Formula & Space group & Case & Method & Remark & Result \\
\hline
non-crystalline In–Ga–Zn oxide with [In]:[Ga]:[Zn] = 2:3:1 & - & O atom (bonded to 2 In and 2 Ga; 2.57 Å from the defect) at interstitial H (charge -1; as a hydroxyl; nearest metals Ga at 2.3 Å, In at 2.7 Å, In at 2.8 Å, In at 3.1 Å and Ga at 3.2 Å) & r²SCAN & not checked against measurements; a learned potential made the glass; it may ionize in a larger cell; metals trap two of the electrons, and in HSE06 such forms are almost never as stable as charge +1; without the cell's charged background, about 0.2 eV higher per unit of positive charge; with the core hole its sign may differ & initial-state O 1s binding-energy shift (relative to its element's mean in the defect-free film) 0.38 eV; initial-state O 1s binding-energy shift (relative to the same atom without the defect) 0.08 eV \\
IrSi & Pnma & interstitial magnesium (Mg_{i}) diffusion, cell setting with b < a < c & optB86b-vdW on r2SCAN geometries & not checked against measurements & migration barrier (along [010]) 1.15 eV; migration barrier (within the (100) plane) 1.63 eV; migration barrier (in all three dimensions) 2.09 eV; solution energy at the highest saddle (against bulk Mg) 2.63 eV; energy of the true interstitial above the lowest form, where it takes a host atom's site 0.88 eV; migration barrier as a true interstitial, never resting on a host atom's site 0.75 eV \\
SiO2(101) (α-cristobalite, 4.9 single silanols/nm²) & - & reaction O-GeH3* + H2O → O-GeH2(OH)* + H2 (co-reactant's ligand exchange; following O-H* + Ge2H6 → O-GeH3* + GeH4; the grafted Ge is bonded to one O of the surface; GeH3 = germyl), cell area 1.63 nm² & transition-state theory on r2SCAN+rVV10 & this method missed its lab check on barriers & log10 of the rate constant of crossing the barrier in s⁻¹ (from the adsorbed state, 300 °C) -3.6; log10 of the rate constant of crossing the barrier in s⁻¹ (from the adsorbed state, 400 °C) -1.6 \\
pristine am-Al2O3 surface & - & C atom (bonded to 3 H and Al, and to Al of the surface) of intact adsorbed AlMe3, surface coverage 0.90 nm⁻² & HSE06 ΔSCF on r2SCAN+rVV10 geometries & not checked against measurements; one small patch, and a learned potential made the glass; at best metastable, as a reacted form is lower & core-level C 1s binding-energy shift (relative to C bonded to 3 H and Al in gaseous AlMe3) 0.49 eV \\
rearranged form of amorphous HfO2 with F, then modified (O replaced by 2 F: 0.8 per nm²) & - & recoil ejection of HfF from the surface, single-trajectory MD, 16.41 eV recoil of the whole HfF group along the outward surface normal, 2 Hf-O and 5 Hf-F bonds to the surface, Hf 1.77 Å below the highest atom, 1.19 nm² cell, 0 K, departing fragment including ligands taken along by the kicked atoms and excluding any that broke off & r2SCAN molecular dynamics & may be off, as the trajectory didn't conserve energy well; a learned potential made the glass & kinetic energy of the departing fragment along the normal (at 14.38 fs) 14.72 eV; kinetic energy of the departing fragment along the normal (at 26.65 fs) 12.05 eV; kinetic energy of the departing fragment along the normal (at 42.41 fs) 8.68 eV; kinetic energy of the departing fragment along the normal (at 62.38 fs) 6.05 eV; kinetic energy of the departing fragment along the normal (at 84.28 fs) 4.05 eV; kinetic energy of the departing fragment along the normal (at 110.31 fs) 3.59 eV \\
six-coordinated surface site of ScF3(100) & - & ligand transfer F* + SiCl2(CH3)2 → Cl* + SiFCl(CH3)2, which hands Cl to a top Sc atom (originally bonded to 6 F), 1.62 nm² supercell & r2SCAN+rVV10 & not checked against measurements; other bonds change too & reaction energy (from the separated reactants to the separated products) -0.37 eV; reaction energy (from the separated reactants to the adsorbed products, before desorption) -1.39 eV; desorption energy of the gaseous product 1.03 eV \\
shorted capacitor of wurtzite Al0.67Sc0.33N (0001) on Pt(111) and under Hf-ended HfN(111) & - & 8 cation planes thick, ordered alloy with zigzag chains of the rarer cation, fcc Pt and rock-salt HfN strained to fit the film, abrupt single-domain model, polarized toward the top interface, planes counted from the interface that the polarization points away from & r2SCAN+rVV10 & not checked against measurements & density of states at the Fermi level in cation plane 1 0.021 per eV per cation; density of states at the Fermi level in cation plane 2 0.0048 per eV per cation; density of states at the Fermi level in cation plane 3 0.00045 per eV per cation; density of states at the Fermi level in cation plane 4 0.00012 per eV per cation; density of states at the Fermi level in cation plane 5 6.5e-05 per eV per cation; density of states at the Fermi level in cation plane 6 0.00034 per eV per cation \\
pristine copper (100) surface & - & one impact of a neutral 25 eV Ar atom, impacting along the normal, in-plane distances 0.95 Å and 1.75 Å from two uppermost Cu atoms, at 0 K & PBEsol molecular dynamics & not checked against measurements; one trajectory, not a mean & kinetic energy of the reflected Ar 2.89 eV; share of its energy that the reflected Ar keeps 11.5 % \\
a-HfO2/a-InGaZn4O7 stack & - & O atom (bonded to 3 Hf at 2.00 to 2.77 Å and 1 Zn at 2.07 Å; 2.3 Å from the defect's centre; 3.6 Å into the amorphous HfO2 from the interface) at an O vacancy (charge 0; 3.1 Å into the amorphous HfO2 from the interface) in a stack & r2SCAN ΔSCF on HSE06 geometries & atoms' shifts narrowly missed their lab check; one small model of the interface; includes a wider rearrangement of the stack & core-level O 1s binding-energy shift (relative to the mean line inside the amorphous HfO2 without the defect) -0.39 eV \\
GaP & F-43m & interstitial Cu at the P core of the 30° Shockley partial, Burgers vector 1/6⟨112⟩, line along ⟨110⟩, glide plane (111), core structure: glide set, with its core atoms paired along the line, one defect per 15.4 Å of line & r²SCAN & this method missed its lab check in Si; includes the potential of a charged line, which depends on the cell & binding energy to the dislocation (positive if they attract, Fermi level 0.29 eV above the valence band) 0.43 eV; binding energy to the dislocation (positive if they attract, Fermi level 1 eV above the valence band) 1.85 eV \\
a free-standing (001) film of 6 cation layers cut from monoclinic (P21/c) ZrO2 & - & 2×1 cell, bare, doped with 2 Lu for Zr and 1 O vacancy per 54 Å² cell, dopants in the second cation layer & r2SCAN on r2SCAN+rVV10 geometries & the same calculation in r2SCAN+rVV10 missed its lab check; includes a move of the O vacancy to the surface; the doped film is only metastable with the dopants in the middle & segregation energy from the film's middle (negative if favorable) -0.442 eV per Lu \\
reaction Mo((CH3)3CN)2(N(CH3)2)2* → Mo(CH3C(CH2)(CH3)N)((CH3)3CN)(N(CH3)2)2* + H* on Si-terminated tetragonal MoSi2(112) precovered with 19.4 Mo per nm² & - & supercell area of 1.65 nm² & r2SCAN+rVV10//rev-vdW-DF2 & the same calculation in rev-vdW-DF2 missed its lab check on clean surfaces' barriers & energy of the transition state relative to the gas-phase reactant -6.29 eV \\